Calculated properties

According to r²SCAN, initial state alone, KP3Si2 [C2/c] (element: Si) has a mean Si 2p3/2 core-electron binding energy (CEBE) neglecting final-state effects of 99.42 eV and a site-to-site spread (max − min) of Si 2p3/2 binding energies in the initial-state approximation of 0.50 eV.